Formula & Symmetry & System & Functional & γ_surf [J m-2] \\
\hline
Sc₄AsTe₄ & C2/m, no. 12 & (101)-oriented surface, Sc₄AsTe₄-terminated, with Sc₄AsTe₄ beneath & r2SCAN+rVV10 & 0.60 \\
Ba-Sr-Zn-Sn compound BaSrZn₂Sn₂ & P3̄m1, no. 164 & (101̄2)-oriented surface, Sn-terminated, with Zn beneath & DFT-r2SCAN & 0.73 \\
Ru₂Sr₂Ge₂N & C2/m, no. 12 & (201̄)-oriented surface, Ge-terminated, with Ru beneath & DFT-r2SCAN & 1.14 \\
Ti₄Pb₂O₉F₂ & C2/m, no. 12 & (110)-oriented surface, Pb-terminated, with O beneath & DFT-r2SCAN & 0.68 \\
Zr₄Fe₄Si₇ (zirconium iron silicide) & I4/mmm, no. 139 & (110)-oriented surface, terminated by a half-occupied layer of Si, with a half-occupied layer of Fe, a half-occupied layer of Si and 2 Si beneath & DFT-r2SCAN & 2.18 \\
Ba₂PdAs₂ (barium palladium arsenide) & C2/m, no. 12 & (100)-oriented surface, Ba-terminated, with As beneath & r2SCAN+rVV10 & 0.87 \\
gallium orthovanadate (GaVO₄) & C2/m, no. 12 & (001)-oriented surface, terminated by 2 O, with GaO beneath & DFT-r2SCAN & 0.44 \\
TlAgO₂ (thallium silver oxide) & R3̄m, no. 166 & (101̄1)-oriented surface, terminated by a half-occupied layer of Tl, with O beneath & DFT-r2SCAN & 1.02 \\